alpha-Al$_2$O$_3$, oxygen-site chlorine complexed with aluminum-site carbon, charge +1, spin 1/2, about C1 symmetry, nucleus: Cl with 3 Al at 2.13 to 2.27 Å and 1 C at 2.39 Å, part of the defect, 2.39 Å from the atom with the most spin | HSE06 (remark: the isotropic part lacks core polarization; in a test radical the isotropic part was over 25% off the all-electron value) | Fermi contact term for ³⁵Cl: 63.7 MHz | b(³⁵Cl) (with A∥ = a + 2b): 6.22 MHz
monoclinic ZrO2 (space group P21/c), Cl on O's site next to Nb on Zr's site, charge -1, spin 1/2, on the O site with 3 Zr at a mean 2.09 Å, about C1 symmetry, nucleus: Cl with 1 Nb at 2.39 Å, 2 Zr at 2.45 to 2.61 Å and 3 O at 2.64 to 2.72 Å, part of the defect, 2.39 Å from the atom with the most spin | HSE06 (remark: the isotropic part lacks core polarization; in a test radical the isotropic part was over 25% off the all-electron value) | Fermi contact term for ³⁵Cl: -0.85 MHz | b(³⁵Cl) (with A∥ = a + 2b): -1.05 MHz